Within HISS+SOC, the (101) surface of Sr2La4Sn3O2 (I4/mmm) (4.8 Å film) is found to have a VBM depth below vacuum of 2.18 eV.
A sheet of La2GeI2 (R-3m) (1 layer) was studied in HSE06+D3, where its VBM depth below vacuum equals 5.17 eV.